{"formula": "orthorhombic BiZnSr₂As", "sg": "Cmc2₁", "xc": "DFT-r2SCAN", "theoretical band gap [eV]": 0.4}
{"formula": "rhombohedral Ba₄TeSe₃", "sg": "R3̄m", "xc": "AM05", "theoretical band gap [eV]": 1.7}
{"formula": "cubic InCdLi₂", "sg": "F4̄3m", "case": "on the lattice of Li2IrIn", "xc": "DFT-r2SCAN", "theoretical band gap [eV]": 0.0}
{"formula": "monoclinic chromium diarsenide", "sg": "C2/m", "case": "+3% uniaxial strain along [001]", "xc": "DFT-r2SCAN", "theoretical band gap [eV]": 0.0}
{"formula": "monoclinic Cu₃NaO₂", "sg": "P2", "xc": "HISS", "theoretical band gap [eV]": 3.1}
{"formula": "triclinic PbIn₂CaI₃Br₃", "sg": "P1", "xc": "DFT-HSE06", "theoretical band gap [eV]": 3.5}
{"formula": "tetragonal K₂GeCl₆", "sg": "I4/m", "case": "+1.5% shear strain between [100] and [001]", "xc": "GW (G0W0@PBEsol)", "theoretical band gap [eV]": 4.6}
{"formula": "tetragonal AgPd₂Hf", "sg": "P4/mmm", "xc": "HISS", "theoretical band gap [eV]": 0.0}